With DFT-HSE06, we obtain for substitutional Cu on the Zn site (Cu_{Zn}) in ZnCN2 (space group I-42d) a transition level ε(+1/0) measured from the VBM of 0.06 eV, a donor ionization energy (+1/0) of 4.86 eV, an acceptor ionization energy (0/-1) of 2.25 eV and a transition level ε(0/-1) measured down from the CBM of 2.67 eV.
With DD-RSH-CAM, we obtain for antisite Mg on the Hf sublattice (Mg_{Hf}) in Hf2MgO5 (space group Cmcm) a transition level ε(0/-2) measured from the VBM of 3.24 eV and a transition level ε(0/-2) measured down from the CBM of 4.82 eV.